Simulation summary

* Li2InAlS4 (space group I-4), neutral In-on-Al antisite, 32-atom cell, from the pure elements: MACE-MPA-0+D3(BJ) (machine-learned potential) defect formation enthalpy ΔH$_{f}$ 1.47 eV
* Al7 Cu1 (space group #12), neutral Al-site vacancy (V$_{Al}$) (site 2 of 4), Cu-rich limit, 32-atom supercell: PBEsol defect formation enthalpy ΔH$_{f}$ 0.73 eV
* Bi2Sb2SeTe5, neutral Se-on-Bi antisite (next to 1 Se and 5 Te) in a sheet, 20-atom cell, from the pure elements: PBE (remark: doubtful: it includes the strain energy of another functional's geometry) defect formation enthalpy ΔH$_{f}$ 1.17 eV
* H1 Se1 Y1 (space group #187), neutral Se-site vacancy (V$_{Se}$), 24-atom cell, chemical potentials of the pure elements: PBE defect formation enthalpy ΔH$_{f}$ 4.00 eV
* Cd6 S3 Se1 Te2 (space group #156), neutral S-site vacancy (V$_{S}$) (site 1 of 3), 36-atom cell, chemical potentials of the pure elements: PBE defect formation enthalpy ΔH$_{f}$ 2.45 eV
* Al1 B1 Sb2 (space group #160), neutral B-site vacancy (V$_{B}$), 28-atom cell, chemical potentials of the pure elements: r2SCAN defect formation enthalpy ΔH$_{f}$ -0.59 eV
* Ge4 S1 Sn1 Te4 (space group #8), neutral Ge-site vacancy (V$_{Ge}$) (site 2 of 4), 30-atom cell, chemical potentials of the pure elements: PET-OMat-S (machine-learned potential) (remark: doubtful: it includes the strain energy of another functional's geometry) defect formation enthalpy ΔH$_{f}$ 0.58 eV
* Ba2CoWO6 (space group Fm-3m), neutral O vacancy, 30-atom cell, from the pure elements: PBEsol defect formation enthalpy ΔH$_{f}$ 4.39 eV
* C1 Ge5 Si6 (space group #25), neutral antisite C on the Si sublattice (C$_{Si}$) (site 4 of 4), 48-atom cell, chemical potentials of the pure elements: PBE defect formation enthalpy ΔH$_{f}$ 1.88 eV
* Sn3SiO8 (space group C2/m), neutral O vacancy (next to 1 Si), 36-atom cell, from the pure elements: PBE defect formation enthalpy ΔH$_{f}$ 3.63 eV
* Ca1 P2 Pd2 (space group #139), neutral P-site vacancy (V$_{P}$), 25-atom cell, chemical potentials of the pure elements: PET-OMAD-S (machine-learned potential) defect formation enthalpy ΔH$_{f}$ 2.01 eV
* Al2 As1 Sb1 (space group #156), neutral As-site vacancy (V$_{As}$) (site 2 of 3), 48-atom cell, chemical potentials of the pure elements: MACE-MPA-0 (machine-learned potential) defect formation enthalpy ΔH$_{f}$ 3.09 eV
* C4 Hf2 Nb1 Ta1 (space group #12), neutral Hf-site vacancy (V$_{Hf}$) (site 1 of 3), 32-atom cell, chemical potentials of the pure elements: SevenNet-l3i5 (machine-learned potential) defect formation enthalpy ΔH$_{f}$ 6.32 eV
* InAl2P3 (space group I-4m2), neutral Al interstitial, 30-atom cell, from the pure elements: PET-OMAD-S (machine-learned potential) defect formation enthalpy ΔH$_{f}$ 2.45 eV
* C1 Si3 (space group #115), neutral Si-site vacancy (V$_{Si}$) (next to 2 C), Si-rich limit, 32-atom supercell: BLYP (remark: doubtful: it includes the strain energy of another functional's geometry) defect formation enthalpy ΔH$_{f}$ 0.38 eV
* Hf1 Si8 Ti7 (space group #6), neutral Ti-site vacancy (V$_{Ti}$) (site 6 of 7), 32-atom cell, chemical potentials of the pure elements: r2SCAN defect formation enthalpy ΔH$_{f}$ 3.50 eV